Calculated properties

- ordered In1.5Al0.5O3(21-34) slab (space group R-3, no. 148), outermost layer In2O3, subsurface In2Al2O6: r²SCAN E − E_VBM of occupied surface states 0.90 eV, depth of empty surface states below the conduction band minimum 0.35 eV, mean of the two principal surface stresses (tension positive) 1.1 N/m
- O12S3ZnZr(11-20) slab (space group R3c, no. 161), outermost layer 4 O, subsurface S and S: r²SCAN E − E_VBM of occupied surface states 1.77 eV, mean of the two principal surface stresses (tension positive) 0.8 N/m
- IrLa6O12(11-20) slab (space group R-3, no. 148), outermost layer La, subsurface O: r²SCAN E − E_VBM of occupied surface states 0.23 eV, mean of the two principal surface stresses (tension positive) 1.5 N/m
- Ca2MgAl2Si3O12 (space group P-1), (100) surface, ending in 2 O (out of Si2O4) over Si2O2 (out of Si2O4) and O: r²SCAN E − E_VBM of occupied surface states 1.10 eV, depth of empty surface states below the conduction band minimum 0.49 eV, mean of the two principal surface stresses (tension positive) 2.4 N/m
- F6HfMg(100) slab (space group Fm-3m, no. 225), outermost layer half a plane of F, subsurface MgHfF4: r²SCAN E − E_VBM of occupied surface states 0.41 eV, mean of the two principal surface stresses (tension positive) 0.9 N/m
- Ca7N9NbSi2(101) slab (space group P21/m, no. 11), outermost layer N, subsurface Ca: r²SCAN E − E_VBM of occupied surface states 0.24 eV, depth of empty surface states below the conduction band minimum 1.06 eV, mean of the two principal surface stresses (tension positive) 1.3 N/m
- strontium gallate(001) slab (space group P21/c, no. 14), outermost layer 3 O, subsurface O: r²SCAN E − E_VBM of occupied surface states 0.98 eV, depth of empty surface states below the conduction band minimum 0.17 eV, mean of the two principal surface stresses (tension positive) -1.3 N/m
- GeO4V(100) slab (space group Cmmm, no. 65), outermost layer O, subsurface GeVO2: r²SCAN+U E − E_VBM of occupied surface states 0.52 eV, depth of empty surface states below the conduction band minimum 0.18 eV, mean of the two principal surface stresses (tension positive) 0.9 N/m
- MoNaO5Sb(120) slab (space group P21/c, no. 14), outermost layer O, subsurface O, Mo, Na, O, O and SbO: r²SCAN E − E_VBM of occupied surface states 0.37 eV, depth of empty surface states below the conduction band minimum 0.31 eV, mean of the two principal surface stresses (tension positive) 0.0 N/m
- Ba2MnO6U(100) slab (space group Fm-3m, no. 225), outermost layer half a plane of Ba2O2, subsurface MnUO4: r²SCAN+U E − E_VBM of occupied surface states 0.46 eV, mean of the two principal surface stresses (tension positive) 0.8 N/m
- calcium pyroborate(102) slab (space group P212121, no. 19), outermost layer O (out of CaBO2), subsurface Ca (out of CaO), BO, O (out of CaO), CaBO (out of CaBO2) and CaO2: r²SCAN E − E_VBM of occupied surface states 0.29 eV, depth of empty surface states below the conduction band minimum 0.61 eV, mean of the two principal surface stresses (tension positive) 0.1 N/m
- barium metatantalate(100) slab (space group Pbam, no. 55), outermost layer O, subsurface O and O: r²SCAN E − E_VBM of occupied surface states 0.31 eV, mean of the two principal surface stresses (tension positive) 2.3 N/m